Within HSE06 on r2SCAN geometries, a Ga atom (bonded to 4 O; 2.60 Å from the defect) at an O vacancy holding one H (charge +1; as H on metal; the missing O was bonded to 1 In, 1 Ga and 1 Zn; nearest metals Zn at 1.9 Å, Ga at 2.0 Å, In at 2.2 Å, Ga at 2.6 Å and Ga at 2.9 Å) in amorphous InGaZnO4 (remark: such values missed their lab check; a learned potential made the glass; the sign means little, as η is near 1) is found to have a quadrupole coupling C_Q of ⁷¹Ga of -15.7 MHz.